First-principles data

Crystal & Space group & Case & observed & Functional & Result \\
\hline
RbCu3Se2 & P-3m1 & temperature: 600, bands: hse06, doping: 19 & - & Boltzmann transport at a constant relaxation time (r2SCAN's bands fitted to HSE06's, with spin-orbit coupling) & thermoelectric power from the band structure alone for 10¹⁹ electrons/cm³ at 600 K -367 uV/K; electron conductivity effective mass at 600 K and a carrier concentration of 10¹⁹ cm⁻³ 0.57 m0; electron Fermi-surface complexity factor (carrier density 10¹⁹ cm⁻³, T = 600 K) 1.9; maximum n-type power factor at 600 K (τ = 10 fs) 42.5 μW/(cm K²); maximum n-type power factor along the best axis at 600 K (τ = 10 fs) 51.6 μW/(cm K²); thermoelectric power factor (PF) anisotropy ratio, best/worst axis, with electron doping optimized for the best axis (T = 600 K) 2.1 \\
Sc3Rh4Cu & R-3m & - & - & r2SCAN meta-GGA & theoretical VBM–CBM gap 0.00 eV \\
P & P-3m1 & - & P (red): bulk modulus 10.9 GPa (298 K) & r2SCAN+D4 & bulk modulus B$_{0}$ 34 GPa \\
Si$_{2}$ON$_{2}$ & Cmc2$_{1}$ & - & - & the Bethe-Salpeter equation for an X-ray absorption spectrum (on r2SCAN's bands) & O K-edge XANES first-peak cross section (BSE) 3.09 Mb \\
Cu$_{5}$Ni$_{7}$ & Pmm2 & (001)-oriented surface & - & r2SCAN meta-GGA & γ$_{surf}$ 1.97 J/m^2 \\
LaLuO3 & Pnma & - & - & Boltzmann equation in r2SCAN & mean relative phonon linewidth at 600 K (BTE, r2SCAN) 9.75 % \\
sigma-phase PtNb$_{2}$ & - & - & - & r2SCAN, quasi-harmonic to first order & α$_{V}$/3 at 300 K (r2SCAN) 7.1 ×10⁻⁶ K⁻¹; linear thermal expansivity α averaged from 300 K to 1000 K using the r2SCAN meta-GGA 7.4 ×10⁻⁶ K⁻¹; r2SCAN-calculated mean Grüneisen constant at 300 K 2.02; thermal pressure coefficient αK_T at 300 K calculated with r²SCAN 4.80 MPa/K \\
TiNiGa & P-62m & - & - & r2SCAN meta-GGA & crystal density 7.17 g/cm³; energy relative to competing phases -37 meV per atom; cohesive energy E$_{c}$ 4.63 eV per atom; Fermi-level density of states 0.48 per eV per atom \\
Ni$_{3}$Hf$_{2}$P$_{3}$ & Pnma & - & - & r2SCAN meta-GGA & net spin moment 0.00 μB/atom \\
Sr2Ca2As2O & I4/mmm & - & - & QSGW with the vertex & bandgap E$_{g}$ (QSGW + vertex) 2.53 eV; minimum direct band gap from QSGW with vertex corrections 2.56 eV \\
In$_{2}$Ca$_{5}$As$_{6}$ & Pbam & - & - & r2SCAN+rVV10 & average volume per atom 25.0 Å^3/atom \\
spinel Fe$_{2}$GeO$_{4}$ & - & - & - & r2SCAN+U & four-phonon scattering fraction for heat-carrying modes at 300 K from the Boltzmann transport equation with r2SCAN+U 3.1 %; increase in κ$_{L}$ for isotopically pure versus natural material at 300 K in r2SCAN+U 0.89 % \\